Simulation summary

At the PBEsol ΔSCF on r2SCAN+rVV10 geometries level, a Si atom (in C4H12NSi; bonded to 2 H and N, and to 3 O of the surface) of the adsorbed product of the step O-H* + SiH2(NEt2)2 → O-SiH2(NEt2)* + HNEt2 on chlorinated α-Al$_{2}$O$_{3}$(0001) slab with a terminal Cl density of 5.1 nm⁻² and a bridging OH density of 5.1 nm⁻² (θ = 0.73 nm⁻²) (remark: not checked against measurements; the product may have lower forms) shows a Si 2p3/2 BE shift relative to Si with 2 H and 2 N neighbors in free SiH2(NEt2)2 molecules of 2.23 eV.
At the PBEsol on r2SCAN geometries level, Li diffusion via vacancies in TaN (space group P-62m) (substitutional on the Ta site, paired with a Ta vacancy, chemical potentials limited by the elemental phases or spontaneous vacancy formation, competing compounds neglected) (remark: the same calculation in r2SCAN missed its lab check; may not be converged with the cell's size; a structure wasn't relaxed in its final electronic state; diffusion in real samples may be far faster) shows an E$_{a}$ for diffusion, equilibrium c$_{v}$, Ta-rich of 7.64 eV and an E$_{a}$ for diffusion, equilibrium c$_{v}$, N-rich of 4.95 eV.
At the DFT-HSE06 level, a substitutional Mg impurity at the Zn site complexed with a substitutional N impurity at the O site in InGaZnO$_{4}$ (space group P2/m) (cation-ordered structure, O site coordinated by 2 Ga + 2 Zn, average distance 1.99 Å, total magnetic moment 2 μB for q = +3 and 1 μB for q = +2, metastable configuration for q = +3) (remark: one charge is never the lowest (negative U); the pair isn't bound at some charges) shows a total mass-weighted distortion ΔQ (+3/+2) of 3.17 amu^½ Å and a peak atomic displacement for the +3/+2 charge-state pair of 0.19 Å.
According to PBEsol on HSE06 geometries, Tc on Ti's site in tetragonal SrTiO3 (space group I4/mcm) (charge -1, spin 1, about C2h symmetry, nucleus: Tc with 6 O at 1.98 to 2.02 Å, part of the defect and with the most spin) (remark: not checked against measurements; some of the distortion may be the host's own) has a quadrupole coupling constant C$_{Q}$ of ⁹⁹Tc of -15.3 MHz.
According to DFT-r2SCAN, Mn substituting for Ru at the RuAl(110)/Si-terminated 3C-SiC(111) coincidence interface (solute in place of Ru, 3.4 Å away from the interface plane, areal density one solute per 1.64 nm², 13:20 cell matching, rotation angle 16.1°, SiC in-plane strains of 0.8% and -1.3%) (remark: not checked against measurements; an idealized interface, with no sites tried inside the SiC) has a segregation energy relative to a substitutional site in bulk RuAl (negative = favorable segregation) of -0.05 eV.
At the PBEsol ΔSCF on r2SCAN+rVV10 geometries level, a surface Ti atom (bonded to 5 O, and to O of the adsorbate; 1.6 Å below the adsorbate-free surface's top heavy atom) beside intact adsorbed MeCHO on hydroxylated anatase TiO$_{2}$(001) at a terminal OH coverage of 4.7 nm⁻² (θ = 0.78 nm⁻²) (remark: the real surface's full reconstruction is left out; at best metastable, as a reacted form is lower; less sure for a transition metal in a compound) shows a Ti 2p3/2 chemical shift referenced to the substrate's own Ti 2p3/2 line of -0.03 eV.
At the r2SCAN+rVV10 level, a 6-atom Bi cluster on β-Si$_{3}$N$_{4}$(10-10) with 4.5 NH$_{2}$ and 4.5 NH per nm² (lowest-energy isomer identified, without surface reaction) (remark: this method missed its lab check) shows an energy released per atom when isolated adatoms aggregate into the cluster (positive if exothermic) of 1.78 eV, an energy to remove one atom from the cluster as an isolated adatom of 2.19 eV, a binding energy per atom relative to free atoms (positive = bound) of 2.10 eV, an E$_{frag}$ (4 + 2 atoms, fragments adsorbed) of 0.93 eV and an E$_{frag}$ (3 + 3 atoms, fragments adsorbed) of 1.54 eV.
According to optB88-vdW//rev-vdW-DF2, HCN adsorbed on the Pt(111) surface (remark: the same calculation in rev-vdW-DF2 missed its lab check on binding energies) has a harmonic Gibbs free energy of adsorption at 10 Pa and 200 °C of 0.15 eV, a harmonic Gibbs free energy of adsorption at 10 Pa and 300 °C of 0.39 eV and a harmonic Gibbs free energy of adsorption at 10 Pa and 400 °C of 0.64 eV.
According to r2SCAN+rVV10//rev-vdW-DF2, the reaction Rh(cod)(Cp)* → Rh(cod)* + (Cp)* on Rh(100) (cod: 1,5-cyclooctadiene) (remark: the same calculation in rev-vdW-DF2 missed its lab check; the path may rise further; only an estimate, as no saddle converged) has an activation energy from the adsorbed reactant of 0.73 eV and a transition-state energy referenced to the vapor-phase reactant of -1.68 eV.
At the optB88-vdW on rev-vdW-DF2 geometries level, an ordered monolayer of the amine C4H11N (R-NH2 → RNH2*, R = butyl) on bare rutile GeO2(110) (remark: not checked against measurements; sensitive to the slab's thickness; a small difference, which magnifies errors; at one density or more, not every molecule is bonded to the surface) shows a differential reaction energy per molecule from 3.74 to 4.20 molecules/nm² (negative = favorable) of -0.8 eV.
At the DFT-HSE06 level, an interstitial Ni atom in cubic Y$_{2}$O$_{3}$ (space group Ia-3) shows a d$_{min}$(Ni–O), q = +3 of 1.94 Å, a d$_{min}$(Ni–O), q = +2 of 2.14 Å, a d$_{min}$(Ni–O), q = +1 of 1.89 Å, a d$_{min}$(Ni–O), q = 0 of 1.81 Å, a d$_{min}$(Ni–O), q = -1 of 1.81 Å and a d$_{min}$(Ni–O), q = -2 of 1.81 Å.
At the r2SCAN on r2SCAN+rVV10 geometries level, the reaction Se-Se + HCl → Se-Cl + H-Se of one molecule with one Se-Se bond in amorphous GeSe2 (mean over 3 typical bonds) (remark: barely checked against measurements; a learned potential made the glass; probably about 0.2 eV too low, to judge by coupled cluster on molecules; many such bonds gave no path; at some sites the attacked bond doesn't fully break; at some sites the gap nearly closes, so one determinant may be unreliable) shows a saddle-point energy (isolated molecule + pristine glass taken as zero) of 1.66 eV and a reaction barrier measured from the molecule's most stable state beside the bond of 1.81 eV.
According to DFT-HSE06, Si at a substitutional site complexed with an interstitial H atom in Ge (at the measured lattice, charge 0, spin 1/2, about C3v symmetry, nucleus: Ge with 4 Ge at 2.43 to 2.45 Å, 6.65 Å from the atom with the most spin, mean of 3 alike) (remark: this charge is never the stable one; probably depends on the cell's size; the isotropic part lacks core polarization) has a germanium-73 hyperfine tensor eigenvalue closest to zero of -11.1 MHz, an intermediate-magnitude principal value of the ⁷³Ge hyperfine tensor of -11.7 MHz and a largest-magnitude principal value of the ⁷³Ge hyperfine tensor of -12.1 MHz.
According to PBEsol ΔSCF on r2SCAN+rVV10 geometries, a C atom (bonded to H, 2 C and Ru; one of 5 alike) of intact adsorbed RuCpEt(CO)2 on bare TiN(100) (coverage 0.86 per nm²) (remark: its lab check passed, but had no case like this; the hole is probably overscreened in this small cell; a charge-transfer final state, so the main line may lie higher) has a BE(C 1s) relative to the Fermi edge with single-line experimental calibration of 285.58 eV.
According to LAK on r2SCAN geometries, Mg-doped GaSb (F-43m, 5.5×10²⁰ cm⁻³, 3.12% of Ga sites substituted) (periodically repeated neutral impurity, at the pure host's r2SCAN+rVV10 lattice constants, SOC not included) (remark: the same calculation in HSE06 missed its lab check) has a blue shift of the absorption edge of 0.470 eV, a hole conductivity effective mass of 0.337 m₀ and a ħω_p of 1.50 eV.
According to optB88-vdW//rev-vdW-DF2, the elementary reaction Ni(CH$_{3}$N(CH$_{2}$)CH$_{2}$CH$_{2}$N(CH$_{3}$)CH$_{3}$)Cl$_{2}$* → NiCl$_{2}$* + CH$_{3}$N(CH$_{2}$)CH$_{2}$CH$_{2}$N(CH$_{3}$)CH$_{3}$* on the Al termination of Ni$_{2}$Al$_{3}$(10-11) (remark: this method puts whole depositions too far uphill) has a surface reaction energy ΔE, each adsorbate in its own cell of -0.40 eV.
According to r2SCAN on r2SCAN+rVV10 geometries, an F atom (bonded to Ta) of intact adsorbed TaF5 on α-cristobalite SiO2(101) with 2.4 OSiMe3 and 2.4 OH per nm² (coverage 0.61 per nm²) (remark: one of several forms of this termination) has a Q$_{Bader}$ of F (ground state) of -0.62 e, a Bader atomic charge q(F) in the core-hole final state, hole charge counted of 0.07 e and an adsorbate Bader electron gain in the core-hole state (overstates charge transfer) of 0.12.
According to LAK, N_O in the a-HfO$_{2}$/a-SiO$_{2}$ stack between TiN(001) contacts with 1.7 excess O per nm² (7.2 Å from the electrode's outer plane at interface 1 (with the amorphous HfO2), in the amorphous HfO2, at a site bonded to 3 Hf, 8.6×10¹³ per cm²) (remark: one site in one model; the charge is unsure) has a charge state at the electrode Fermi level of -1 e.
At the ωB97M-V/SMD//B3LYP-D4 level, the aqueous cleavage of the Si-O bond of Si(OSiH3)F2-OSiH3 (a cluster model of SiO2) by F⁻ (no further explicit waters, etchant at 1 mol/L, associative path) (remark: this method missed its lab check; with so few waters the separated reactants lie too high, so the etchant seems too reactive) shows an electronic energy of the reactant complex relative to the isolated reactants of -2.4 kJ/mol, a ΔE‡_el (separated reactants → TS1, Si-F bond formation) of -4.0 kJ/mol, an electronic energy ΔE of the addition intermediate referenced to the free reactants of -130.5 kJ/mol and an electronic energy of the post-reaction complex with respect to the separated reactants of 2.3 kJ/mol.
According to r2SCAN+rVV10 on rescaled rev-vdW-DF2 geometries, S at a subsurface interstitial site of Ti(0001) (1.9 S/nm², most stable site at depth ≤ 2.15 Å) (remark: the same calculation in rev-vdW-DF2 missed its lab check on pure metals; magnetic, but relaxed without spin) has an E$_{abs}$ (S reference: H$_{2}$S(g) − H$_{2}$(g), exothermic if < 0) of -2.34 eV and a ΔE vs. S(ads) of 1.39 eV.
At the r2SCAN+rVV10 level, initially bare GaAs(110), after adsorbing 6.7 HCl per nm² (1.35 nm² cell) (remark: a rebuilt layer, which a real surface needn't reach; from a provisional projection) shows a mean H-As ICOHP for added H bonded to 1 As of -6.21 eV and an average covalent bond order ICOBI between H and As for newly added H bonded to 1 As of 0.94.
According to LAK on r2SCAN geometries, an In atom (with a share of the trapped electrons; neighbours O at 2.25, 2.26, 2.28 and 2.28 Å; nearest metal Ga at 2.93 Å; 4.62 Å from the defect) at interstitial H (charge -1; as a hydroxyl; nearest metals Ga at 2.4 Å, In at 2.7 Å, Ga at 3.0 Å, Ga at 3.3 Å and Ga at 3.4 Å) in amorphous mixed oxide of indium, gallium and zinc in the atomic proportions 1:4:1 (remark: such values missed their lab check, which had only other elements; a learned potential made the glass; metals trap two of the electrons, and in HSE06 such forms are almost never as stable as charge +1; includes a lasting rearrangement of the glass; the sign means little, as η is near 1) has a C_Q(¹¹⁵In) of -184 MHz and an electric-field-gradient (EFG) asymmetry η of 0.93.
According to HISS, P on Si's site with added H near the interface of HfO2/SiO2 on Si(001) (3.1 Å beneath the top (001) surface of Si in contact with SiO$_{2}$, interface 1) (remark: one site in one model; shallow levels aren't counted; the passivant doesn't stay bonded at the defect) has a q(E$_{F}$ = E$_{VBM}$), Si of 2 e and a stable charge state with the Fermi level at the conduction band minimum of Si of 0.00 e.
According to rev-vdW-DF2, an ordered monolayer of the amine C18H39N (R-NH2 → RNH2*, R = octadecyl) on bare tetragonal W2N(001), of the β-Mo2N type (3.64 molecules per nm², 2 per cell) (remark: not checked against measurements) has a bare-surface work function Φ$_{0}$ of 4.23 eV.
At the optB88-vdW on rev-vdW-DF2 geometries level, an ordered monolayer of the amine C4H11N (R-NH2 → RNH2*, R = butyl) on bare WC(0001), ending in W (4.55 molecules per nm², 1 per cell) (remark: this kind of calculation missed its lab check; such changes were mostly too negative; noisy by about 0.05 eV) shows a Φ$_{coated}$ − Φ$_{uncoated}$ of -2.78 eV.
At the DFT-r2SCAN level, an O atom (bonded to 3 In and 1 Zn; 2.69 Å from the defect) at interstitial H (charge -1; as H on metal; nearest metals Zn at 1.7 Å, Zn at 1.7 Å, Zn at 2.5 Å, Zn at 2.7 Å and In at 3.0 Å) in amorphous mixed oxide of indium, gallium and zinc in the atomic proportions 2:1:3 (remark: not checked against measurements; a learned potential made the glass; usually not the lowest form at this charge; includes a lasting rearrangement of the glass; without the cell's charged background, about 0.2 eV higher per unit of positive charge; with the core hole its sign may differ) shows an initial-state oxygen 1s core-electron binding energy minus its mean value in the film without defects of -0.25 eV and an O 1s binding energy shift without final-state effects, relative to the same atom in the absence of the defect of 0.10 eV.
According to DD-r2SCAN, a substitutional Sc impurity at the Zr site complexed with an interstitial H atom in monoclinic ZrO$_{2}$ (most favourable atomic arrangement for each defect charge) (remark: the pair may not be bound; not checked against measurements) has a (2-/0) level relative to the valence band maximum of 4.70 eV, a pressure coefficient of ε(0/-2) − E$_{V}$ of 22 meV/GPa and a rate of change with pressure of E$_{C}$ − E$_{T}$ for the (0/-2) level of -20 meV/GPa.
According to B3LYP-D4/C-PCM, the intermediate in the aqueous cleavage of the Si-N bond of Si(OSi(OH)3)(OH)2-NHSiH3 (a cluster model of nitride with silica on it) by H2PO4⁻ (3 further explicit waters, etchant at 1 mol/L, associative path; at this point: adduct) has a d(Si–N) for the bond to the leaving group of 2.004 Å.
According to r2SCAN+rVV10//rev-vdW-DF2, the reaction C2H5* → CH3* + CH2* on Al-terminated NiAl(100) (remark: not checked against measurements) has a surface reaction energy ΔE, each adsorbate in its own cell of -0.64 eV.
According to r2SCAN on r2SCAN+rVV10 geometries, Re-doped 2H-MoS$_{2}$ (P63/mmc) with 3.12% of Mo sites substituted (5.8×10²⁰ cm⁻³) (bulk layered material, ordered neutral dopants, lattice constants fixed at pristine r2SCAN+rVV10 values, SOC neglected) (remark: not checked against measurements) has a dopant-induced VB edge shift (host-core reference) of -0.027 eV, a fraction of spectral weight preserved at the valence band edge of 99 %, a rhenium character of the valence band edge of 1.7 %, an E$_{C}$(doped) − E$_{C}$(undoped) with the host cores aligned of -0.032 eV, a fraction of spectral weight preserved at the conduction band edge of 88 % and a Re contribution to the conduction band minimum of 6.8 %.
According to PBEsol + Landauer transport, titanium substituting for Sc at the Σ11 (113)[1-10] symmetric tilt grain boundary in L1₂ Al$_{3}$Sc (boundary loaded with 1.81 solute atoms per nm²) (remark: the same calculation in r2SCAN missed its lab check on pure metals' clean boundaries; may not be converged) has a change in specific resistance relative to the clean grain boundary of -0.030 fΩ m², a specific resistance (resistance × area) of 1.68 fΩ m², a mean electron reflection probability of 49.1 % and a Landauer conductance divided by cross-sectional area of 0.2926 ×10¹⁵ S/m².
At the DFT-HSE06 level, a substitutional Sr impurity at the Hf site complexed with a substitutional Ta impurity at the Hf site in ferroelectric orthorhombic HfO$_{2}$ (charge -2, spin 1/2, about C1 symmetry, nucleus: Hf with 7 O at 1.95 to 2.28 Å, 3.96 Å from the atom with the most spin) (remark: the electron may be partly the host's own) shows a site spin magnetisation (Voronoi-cell integration) of 0.005 electrons and a d-orbital spin population in the atom's PAW sphere of 0.005 electrons.